| Compound | Symmetry | Functional | Remark | Formation energy [eV per atom] | experimental value |
|---|---|---|---|---|---|
| KSe₈ | I4/mmm, #139 | r²SCAN | - | -0.1 | - |
| Nb2Co5Ni | Cmmm | MACE-MPA-0 (machine-learned potential) | - | -0.1 | - |
| Pd₃PtTi₂ | Pmm2, #25 | optB88-vdW | doubtful: it relaxed to a cell whose proportions differ from the given one's by over 8% | -0.7 | - |
| AgGaPt₂ | I4/mmm, #139 | WC | - | -0.3 | - |
| CNb₂Zr | Cmmm, #65 | RPA@r²SCAN | - | -0.4 | - |
| S₂Se₂Sn₇Te₃ | R3̄m, #166 | DFT-LDA | doubtful: it includes the strain energy of another functional's geometry | -0.4 | - |
| K₂PdSe₂ | Cmc2₁, #36 | MS-B86bl | - | -0.9 | - |
| C₄MoW₃ | Pmm2, #25 | LAK | doubtful: it includes the strain energy of another functional's geometry | -0.1 | - |
| hafnium diselenide | P2₁/c, #14 | HSE | doubtful: it includes the strain energy of another functional's geometry | -1.4 | - |
| HfSnTiZr | P4mm, #99 | GGA-PBEsol | - | -0.3 | - |
| GeMoO₄ | I4₁md, #109 | HSE | - | -1.7 | - |
| SSc₄Se₄Te | C2/m, #12 | r²SCAN+rVV10 | - | -1.9 | - |
| Sr2N2Cl | C2/c | GGA-PBEsol | - | -1.3 | - |
| chalcopyrite copper gallium telluride | I4̄2d, #122 | PET-OMat-S+D3(BJ) (machine-learned potential) | - | -0.2 | formation enthalpy -168.2 kJ/mol |
| SnZn4Se5 | I-4 | MACE-MPA-0 (machine-learned potential) | - | -0.6 | - |
| Cs2PtCl2Br2 | Pmm2 | PET-OMAD-S (machine-learned potential) | - | -1.3 | - |
| Ca3Lu4O9 | R32 | DFT-LDA | doubtful: it includes the strain energy of another functional's geometry | -3.6 | - |
| Al2InGaN4 | Amm2 | DFT-LDA | - | -1.0 | - |
| CdHg3ZnTe5 | R3m | SOGGA11 | - | -0.4 | - |
| AlInPBi | Pmm2 | r²SCAN | - | -0.2 | - |
| AuClS₂ | C222₁, #20 | BEEF-vdW | - | -0.2 | - |
| KNbO₆Y₂ | C2/m, #12 | WC | doubtful: it includes the strain energy of another functional's geometry | -3.1 | - |
| Al₅RhTi₂ | Cmmm, #65 | MS2 | doubtful: it includes the strain energy of another functional's geometry | -0.6 | - |
| CHfMo₃N₃ | Amm2, #38 | HSE | doubtful: it includes the strain energy of another functional's geometry | -0.5 | - |
| GaIn4N5 | I4/m | DFT-LDA | doubtful: it includes the strain energy of another functional's geometry | 0.0 | - |
| SeSn₃Te₂ | Immm, #71 | PET-OMat-S (machine-learned potential) | - | -0.3 | - |
| IrRu₂Si₃ | P4/mmm, #123 | DFT-LDA | - | -0.6 | - |
| Br₆CaCdInNa | R3, #146 | DFT-LDA | doubtful: it includes the strain energy of another functional's geometry | -1.5 | - |
| Ru₅Si₄Ti | P4/mmm, #123 | HSE | - | -0.9 | - |
| Bi₂GaIn₂P | P3m1, #156 | DFT-LDA | doubtful: it includes the strain energy of another functional's geometry | 0.0 | - |
| Ag₂Cd₂Cs₂SeTe₃ | C2, #5 | optB88-vdW | - | -0.7 | - |
| WNi4 | I4/m | SevenNet-0 (machine-learned potential) | - | -0.2 | - |